{"formula": "BeHg3Te2S2", "sg": "Cmm2", "xc": "SevenNet-0 (machine-learned potential)", "remark": "doubtful: the cell and its end members may not have kept one structure", "alloy formation enthalpy from the P-43m parent compounds BeHg3Te4 and BeHg3S4 [meV/atom]": 16.22}